DFT results

ωB97M-V//ωB97X-D3(BJ) predicts that the gas-phase dissociation AsCl2(NCO)⁺ → AsCl2⁺ + NCO (remark: not checked against measurements) has a 0 K dissociation energy of 1.59 eV.
ωB97M-V//ωB97X-D3(BJ) gives the gas-phase dissociation Me-amd⁺ (rearranged) → CH3NCCH3⁺ + NMe (parent molecule: the neutral radical of the N,N'-dimethylacetamidinato ligand) (remark: not checked against measurements) a 0 K dissociation energy of 0.81 eV.
ωB97M-V//ωB97X-D3(BJ) predicts that the gas-phase fragmentation of precursor ion NbCl5(OH2)⁺ to product ion NbCl5⁺ and neutral H2O (remark: not checked against measurements) has a 0 K dissociation energy of 1.11 eV.
ωB97M-V//ωB97X-D3(BJ) gives the gas-phase dissociation TaCl5(PH3)⁺ (in loosely held pieces) → TaCl5 + PH3⁺ (remark: not checked against measurements; DFT may falsely share the charge between the ion's pieces) a 0 K dissociation energy of 1.04 eV.
ωB97M-V//ωB97X-D3(BJ) predicts that the gas-phase dissociation SiMe2(vinyl)⁻ → SiMe2 + C2H3⁻ (remark: not checked against measurements) has a 0 K dissociation energy of 3.35 eV.
ωB97M-V//ωB97X-D3(BJ) gives the gas-phase dissociation SnCl4(PH3)⁺ (in loosely held pieces) → SnCl3(PH3)⁺ + Cl (remark: not checked against measurements; DFT may falsely share the charge between the ion's pieces) a 0 K dissociation energy of 1.19 eV.
ωB97M-V//ωB97X-D3(BJ) gives the gas-phase dissociation 1,2,4,5-C6H2F4⁻ → C6H2F3 (SMILES Fc1[c]cc(F)c(F)c1) + F⁻ (parent molecule: 1,2,4,5-tetrafluorobenzene) (remark: not checked against measurements; the ion is at best metastable) a 0 K dissociation energy of 1.87 eV.
ωB97M-V//ωB97X-D3(BJ) gives the gas-phase dissociation Ru(EtCp)Et⁻ → RuEt⁻ + EtCp (remark: not checked against measurements; spin-contaminated) a 0 K dissociation energy of 3.99 eV.
ωB97M-V//ωB97X-D3(BJ) predicts that the gas-phase dissociation InMe(OH)2⁺ → In(OH)2 + CH3⁺ (remark: not checked against measurements) has a 0 K dissociation energy of 2.89 eV.
ωB97M-V//ωB97X-D3(BJ) predicts that the gas-phase dissociation ZnEt2(py)⁻ → ZnEt(py)⁻ (as loosely held pieces) + C2H5 (py: pyridine) (remark: not checked against measurements) has a 0 K dissociation energy of 2.59 eV.
ωB97M-V//ωB97X-D3(BJ) predicts that the Pb + Br⁻ dissociation channel of gas-phase PbBr⁻ (remark: not checked against measurements; an atom's spin-orbit lowering may be too small) has a 0 K dissociation energy of 0.78 eV.
ωB97M-V//ωB97X-D3(BJ) gives the gas-phase dissociation POF2⁺ → POF⁺ + F (remark: not checked against measurements) a 0 K dissociation energy of 5.03 eV.
ωB97M-V//ωB97X-D3(BJ) predicts that the gas-phase dissociation HfCl2(OMe)⁻ → HfCl2⁻ + OCH3 (remark: not checked against measurements) has a 0 K dissociation energy of 4.77 eV.
ωB97M-V//ωB97X-D3(BJ) gives the OH⁻ + VO2 fragmentation channel of gas-phase VO2(OH)⁻ (remark: not checked against measurements; unsure, as CCSD(T) disagrees) a 0 K dissociation energy of 5.36 eV.
ωB97M-V//ωB97X-D3(BJ) gives the gas-phase dissociation CoOF2⁻ → CoF2 + O⁻ (remark: not checked against measurements; unsure, as CCSD(T) disagrees) a 0 K dissociation energy of 4.38 eV.
ωB97M-V//ωB97X-D3(BJ) predicts that gas-phase elimination of atomic chlorine from GaCl2(NH3)⁺ yielding GaCl(NH3)⁺ (remark: not checked against measurements) has a 0 K dissociation energy of 4.01 eV.
ωB97M-V//ωB97X-D3(BJ) predicts that gas-phase fragmentation of the SiOF2⁻ anion to SiOF⁻ and atomic fluorine (remark: not checked against measurements) has a 0 K dissociation energy of 4.65 eV.
ωB97M-V//ωB97X-D3(BJ) predicts that the gas-phase dissociation IrCp(CNMe)⁻ → IrCp⁻ + CNMe (CNMe: methyl isocyanide) (remark: not checked against measurements) has a 0 K dissociation energy of 2.99 eV.
ωB97M-V//ωB97X-D3(BJ) gives the gas-phase dissociation GeF2(OH)2⁻ → GeF(OH)2⁻ + F (remark: not checked against measurements) a 0 K dissociation energy of 3.20 eV.
ωB97M-V//ωB97X-D3(BJ) gives the gas-phase dissociation Nb(OEt)5⁺ → Nb(OEt)4⁺ + OEt (remark: not checked against measurements; a structure keeps a stray imaginary mode) a 0 K dissociation energy of 0.64 eV.
ωB97M-V//ωB97X-D3(BJ) gives the gas-phase dissociation Ga(C5Me5)⁺ → Ga⁺ + C5Me5 (remark: not checked against measurements; a structure keeps a stray imaginary mode) a 0 K dissociation energy of 2.10 eV.
ωB97M-V//ωB97X-D3(BJ) predicts that the gas-phase dissociation Ni(CO)2(NCMe)⁻ → Ni(CO)2⁻ + MeCN (NCMe: acetonitrile) (remark: not checked against measurements; the double hybrid and the other functionals disagree) has a 0 K dissociation energy of 0.50 eV.
ωB97M-V//ωB97X-D3(BJ) predicts that Ir⁺ formation from Ir(C2H4)⁺ via C2H4 loss in the gas phase (remark: not checked against measurements; a ground state's spin is unsure) has a 0 K dissociation energy of 3.32 eV.
ωB97M-V//ωB97X-D3(BJ) gives the gas-phase dissociation IrCp(CO)(NCMe)⁺ → Ir(CO)(NCMe)⁺ + Cp (NCMe: acetonitrile) (remark: not checked against measurements) a 0 K dissociation energy of 4.20 eV.